Computed values

DFT (r2SCAN) run on monoclinic Sr6Ge [C2/m, #12] (remark: the magnetic order is undecided) finished: maximum atomic magnetic moment μ_max = 0.06 μ_B, J_s = 0.01 T, Fermi-level spin polarization magnitude = 10 %
r2SCAN+U run on tetragonal InMn2LiRb3F11 [P4/nmm, #129] (remark: the magnetic order is undecided) finished: maximum atomic magnetic moment μ_max = 4.22 μ_B, J_s = 0.00 T
DFT (r2SCAN) run on tetragonal Ti3Fe2N3 [I4/mmm, #139] (remark: the magnetic order is undecided) finished: maximum atomic magnetic moment μ_max = 2.61 μ_B, J_s = 0.00 T, Fermi-level spin polarization magnitude = 0.00 %, min(E_non-FM) − E_FM = -3.9 meV per magnetic atom
r2SCAN+rVV10 run on orthorhombic VMn2Te5 [Pbca, #61] (remark: the magnetic order is undecided) finished: maximum atomic magnetic moment μ_max = 4.39 μ_B, J_s = 0.00 T, min(E_non-FM) − E_FM = -75 meV per magnetic atom
DFT (PBEsol) run on tetragonal GaFeHfH [P4/nmm, #129] finished: maximum atomic magnetic moment μ_max = 2.00 μ_B, J_s = 0.50 T, Fermi-level spin polarization magnitude = 17 %, min(E_non-FM) − E_FM = 8 meV per magnetic atom
r2SCAN+U+rVV10 run on rhombohedral WTa2FeO6F6 [R-3, #148] (remark: the magnetic order is undecided) finished: maximum atomic magnetic moment μ_max = 3.47 μ_B, J_s = 0.21 T, min(E_non-FM) − E_FM = 0.0 meV per magnetic atom
r2SCAN+U run on cubic CdCu3O4 [Pm-3n, #223] finished: maximum atomic magnetic moment μ_max = 0.60 μ_B, J_s = 0.00 T, min(E_non-FM) − E_FM = -70.2 meV per magnetic atom
DFT (r2SCAN) run on NiCu3 [R-3m] (remark: the magnetic order is undecided) finished: maximum atomic magnetic moment μ_max = 0.71 μ_B, J_s = 0.00 T, Fermi-level spin polarization magnitude = 0.00 %, min(E_non-FM) − E_FM = -1 meV per magnetic atom
DFT (r2SCAN) run on hexagonal AlTi2Ho [P63/mmc, #194] (remark: 4f moments left out; the magnetic order is undecided) finished: maximum atomic magnetic moment μ_max = 0.34 μ_B, J_s = 0.10 T, Fermi-level spin polarization magnitude = 15 %, min(E_non-FM) − E_FM = 1 meV per magnetic atom
r2SCAN+U run on triclinic Pd2NiO5 [P-1, #2] finished: maximum atomic magnetic moment μ_max = 1.64 μ_B, J_s = 0.00 T, min(E_non-FM) − E_FM = -7 meV per magnetic atom
DFT (r2SCAN) run on monoclinic Ru5Mg [C2/m, #12] finished: maximum atomic magnetic moment μ_max = 0.92 μ_B, J_s = 0.00 T, Fermi-level spin polarization magnitude = 0.00 %, min(E_non-FM) − E_FM = -6 meV per magnetic atom
r2SCAN+U run on orthorhombic Mn8CuLi3O16 [Pmm2, #25] (remark: the magnetic order is undecided) finished: maximum atomic magnetic moment μ_max = 3.43 μ_B, J_s = 0.82 T, min(E_non-FM) − E_FM = -2 meV per magnetic atom
r2SCAN+rVV10 run on Zn9Be2Mn2As2Te10 [P42/nmc] finished: maximum atomic magnetic moment μ_max = 3.97 μ_B, J_s = 0.00 T, min(E_non-FM) − E_FM = -432 meV per magnetic atom
r2SCAN+U+rVV10 run on rhombohedral Co2B6O12F3N [R3, #146] (remark: the magnetic order is undecided) finished: maximum atomic magnetic moment μ_max = 2.65 μ_B, J_s = 0.29 T, min(E_non-FM) − E_FM = 0.0 meV per magnetic atom
r2SCAN+rVV10 run on NbCrP3 [P21/m] finished: maximum atomic magnetic moment μ_max = 2.51 μ_B, J_s = 0.01 T, Fermi-level spin polarization magnitude = 21 %, min(E_non-FM) − E_FM = -68 meV per magnetic atom
r2SCAN+rVV10 run on rhombohedral Ti3Te7 [R-3m, #166] (remark: the magnetic order is undecided) finished: maximum atomic magnetic moment μ_max = 0.10 μ_B, J_s = 0.01 T, Fermi-level spin polarization magnitude = 11 %, min(E_non-FM) − E_FM = 1 meV per magnetic atom
r2SCAN+rVV10 run on Ti2Ni3Bi3 [P4/m] finished: maximum atomic magnetic moment μ_max = 0.88 μ_B, J_s = 0.00 T, Fermi-level spin polarization magnitude = 0.00 %, min(E_non-FM) − E_FM = -11 meV per magnetic atom
r2SCAN+U run on orthorhombic PtNiZnO4 [Imma, #74] finished: maximum atomic magnetic moment μ_max = 1.69 μ_B, J_s = 0.00 T, min(E_non-FM) − E_FM = -4 meV per magnetic atom
DFT (r2SCAN) run on tetragonal MoLuGe [P4/nmm, #129] finished: maximum atomic magnetic moment μ_max = 0.08 μ_B, J_s = 0.05 T, Fermi-level spin polarization magnitude = 37 %, min(E_non-FM) − E_FM = 5 meV per magnetic atom
r2SCAN+rVV10 run on GdBrF [P63mc] (remark: the magnetic order is undecided) finished: maximum atomic magnetic moment μ_max = 7.12 μ_B, J_s = 1.43 T, min(E_non-FM) − E_FM = 0.0 meV per magnetic atom
DFT (r2SCAN) run on monoclinic Ag5Ti3Sr [P21/m, #11] finished: maximum atomic magnetic moment μ_max = 0.93 μ_B, J_s = 0.00 T, Fermi-level spin polarization magnitude = 0.00 %, min(E_non-FM) − E_FM = -19 meV per magnetic atom
DFT (r2SCAN) run on tetragonal RuMn3Si [P4/nmm, #129] (remark: the magnetic order is undecided) finished: maximum atomic magnetic moment μ_max = 3.83 μ_B, J_s = 0.04 T, Fermi-level spin polarization magnitude = 37 %, min(E_non-FM) − E_FM = -288 meV per magnetic atom
DFT (r2SCAN) run on Mn2Rh2Al [I4/mmm] finished: maximum atomic magnetic moment μ_max = 3.81 μ_B, J_s = 0.00 T, Fermi-level spin polarization magnitude = 0.00 %, min(E_non-FM) − E_FM = -267.4 meV per magnetic atom
DFT (r2SCAN) run on tetragonal Al3FeMnSi [P42/mnm, #136] finished: maximum atomic magnetic moment μ_max = 1.13 μ_B, J_s = 0.00 T, Fermi-level spin polarization magnitude = 100 %
DFT (r2SCAN) run on tetragonal Al2InMn [P4/nmm, #129] (remark: the magnetic order is undecided) finished: maximum atomic magnetic moment μ_max = 3.27 μ_B, J_s = 0.04 T, Fermi-level spin polarization magnitude = 0.00 %, min(E_non-FM) − E_FM = -25 meV per magnetic atom
DFT (r2SCAN) run on tetragonal CoFeSc2 [I4/mmm, #139] (remark: the magnetic order is undecided) finished: maximum atomic magnetic moment μ_max = 2.27 μ_B, J_s = 0.30 T, Fermi-level spin polarization magnitude = 45 %, min(E_non-FM) − E_FM = 1 meV per magnetic atom
DFT (r2SCAN) run on monoclinic TiU2C2 [C2/m, #12] (remark: the magnetic order is undecided) finished: maximum atomic magnetic moment μ_max = 0.48 μ_B, J_s = 0.00 T, Fermi-level spin polarization magnitude = 0.00 %, min(E_non-FM) − E_FM = -2 meV per magnetic atom
r2SCAN+rVV10 run on CuFe2GeC2O4F12 [C2/c] (remark: the magnetic order is undecided) finished: maximum atomic magnetic moment μ_max = 3.99 μ_B, J_s = 0.04 T, min(E_non-FM) − E_FM = -78 meV per magnetic atom
r2SCAN+rVV10 run on tetragonal BiAlV3 [I4/mmm, #139] finished: maximum atomic magnetic moment μ_max = 0.94 μ_B, J_s = 0.00 T, Fermi-level spin polarization magnitude = 0.00 %, min(E_non-FM) − E_FM = -10 meV per magnetic atom
r2SCAN+rVV10 run on Y2Sc2ZrP3 [P21/c] (remark: the magnetic order is undecided) finished: maximum atomic magnetic moment μ_max = 0.11 μ_B, J_s = 0.03 T, Fermi-level spin polarization magnitude = 5 %, min(E_non-FM) − E_FM = 1 meV per magnetic atom
DFT (r2SCAN) run on AlMo3N5 [P2/c] finished: maximum atomic magnetic moment μ_max = 0.83 μ_B, J_s = 0.00 T, Fermi-level spin polarization magnitude = 0.00 %
DFT (r2SCAN) run on monoclinic MnMo2Y [P21/m, #11] finished: maximum atomic magnetic moment μ_max = 3.82 μ_B, J_s = 0.00 T, Fermi-level spin polarization magnitude = 0.00 %, min(E_non-FM) − E_FM = -116 meV per magnetic atom